Calculated properties

We ran r²SCAN on SnSiO4 in Cmmm (+6.75% shear strain between [001] and [010]) and found that its lowest q = 0 optical phonon frequency ν_opt (minus sign if imaginary) is 148.1 cm^-1, its direction-averaged optical dielectric constant is 3.752 and its orientationally averaged refractive index in the long-wavelength limit is 1.937.